1. SnTl2HgI4 in C2/m, #12, (0 1 0) facet, 11.6 Å slab: HSE06 E_vac − E_VBM 5.74 eV
2. Mg3Au4Zn in P4/mmm, (110) surface, 9.2 Å film: PBEsol D(E) averaged from about 0.2 eV below to about 0.2 eV above EF 0.320 states/eV per atom